Calculated properties

According to DFT-PBEsol, N incorporated on the Se sublattice next to Nb incorporated on the W sublattice in 2H-WSe₂ (2H polytype, at the measured lattice, charge 0, Cs symmetry) has a mean separation of the defect's nitrogen atom from 2 neighbouring tungsten atoms of 1.985 Å.